According to SCAN, the Ag-In compound AgIn (Pm-3m, #221) has a formation energy from the elements of 0.06 eV per atom.
According to LAK, C1 Hf2 S2 (I4/mmm, #139) has a near-Fermi-level density of states (DOS, window half-width ≈ 0.2 eV) of 0.058 states/eV per atom.